Calculated properties

hydroxylated wurtzite ZnO(0001) surface with 5.6 OH per nm² in bridge sites, surface Zn atom (bonded to 4 O, and to N of the adsorbate; 0.7 Å below the adsorbate-free surface's top heavy atom) beside the adsorbed product of the step O-H* + Sn(NMe2)4 → O-Sn(NMe2)3* + HNMe2, surface coverage 0.92 nm⁻²; r2SCAN+rVV10 (remark: the slab has an unscreened polarization field; the product may have lower forms); minimum bond distance r_min(Zn–O) 2.10 angstrom; maximum bond distance r_max(Zn–O) 2.27 angstrom; d(Zn–N_ads) 2.28 angstrom
a-InGaZnO4 with OH coverage of 6.9 nm⁻², surface Zn atom (bonded to 4 O; 0.8 Å below the adsorbate-free surface's top heavy atom) beside intact adsorbed MgCp2, surface coverage 0.86 nm⁻²; r2SCAN+rVV10 (remark: one small patch, and a learned potential made the glass; the surface is metastable, as it has a lower form; partly dissociated, with a bond stretched by over 18%; a bond of the surface opens); minimum bond distance r_min(Zn–O) 1.86 angstrom; maximum bond distance r_max(Zn–O) 2.06 angstrom